Computed values

* rocksalt MgO with 1 B_Mg and 1 Li_Mg per 16 f.u., most stable configuration found, cell and ions fully relaxed, Cm symmetry: r2SCAN+rVV10 (remark: not checked against measurements) mean bond length of Mg 2.083 Å, shortest bond of Mg 1.956 Å, effective coordination number of Mg 5.7, largest displacement of Mg from its ideal site 0.18 Å, mean bond length of B 1.408 Å, shortest bond of B 1.397 Å